First-principles data

PBE predicts that PtNiK2F6 [Fm-3m] has a formation energy of -1.9 eV per atom.
PBE predicts that CoY6Te2 [P-62m] has a formation energy of -0.7 eV per atom.
r²SCAN predicts that Al8Cu5Ir2 [P4/mmm] has a formation energy of -0.4 eV per atom.
PBE gives Ir4YB4 [P42/n] a formation energy of -0.6 eV per atom.
PBE predicts that LaFeRh4 [Cmmm] has a formation energy of -0.3 eV per atom.
r²SCAN gives high-temperature V3O5 [C2/c] a formation energy of -2.7 eV per atom. In the lab, V3O5 (P2/c) shows a formation enthalpy of -1933 kJ/mol (298 K).
r²SCAN gives Ru3NbB [Pm-3m] (spin polarisation off) a formation energy of -0.3 eV per atom.
PBE gives AuRb3Se2 [R-3c] a formation energy of -1.0 eV per atom.
HSEsol predicts that Cu2GeN2 [I-42d] has a formation energy of 0.1 eV per atom.
r²SCAN gives Y3Pt [Pnma] a formation energy of -0.8 eV per atom.
PBE gives V6Ta2Hf [Imma] a formation energy of -0.1 eV per atom.
r²SCAN predicts that Zr2ZnSb3 [P-4m2] has a formation energy of -0.6 eV per atom.
r2SCAN+rVV10 gives RbCu2I3 [Cmcm] a formation energy of -0.7 eV per atom.
r²SCAN gives Tl7Cu2F11 [Amm2] a formation energy of -1.9 eV per atom.
r2SCAN+U predicts that PdCoK2F6 [P4/mmm] has a formation energy of -2.4 eV per atom.
r2SCAN+rVV10 gives LiCd2InTe4 [I-42m] a formation energy of -0.6 eV per atom.
r2SCAN+rVV10 predicts that marcasite-type RuP2 [Pnnm] has a formation energy of -0.7 eV per atom.
r²SCAN predicts that ZrTi2TaB6 [Amm2] has a formation energy of -1.0 eV per atom.
r²SCAN gives ilmenite-type NbLiO3 a formation energy of -2.8 eV per atom. Measurements on NbLiO3 (R3c) find a formation enthalpy of -1338 kJ/mol.
r²SCAN predicts that TaLa2LiO6 [C2/m] has a formation energy of -3.4 eV per atom.
r2SCAN+rVV10 gives Ac2ZnNa2S5 [P63mc] a formation energy of -1.8 eV per atom.
r2SCAN+rVV10 gives CrBe2O4F2 [P31m] a formation energy of -2.4 eV per atom.
r²SCAN predicts that CsCl-type SrS has a formation energy of -2.2 eV per atom. In the lab, SrS (NaCl type, Fm-3m) shows a formation enthalpy of -108.1 kcal/mol.
PBE gives Re3S2I3Br2 [P-1] a formation energy of -0.4 eV per atom.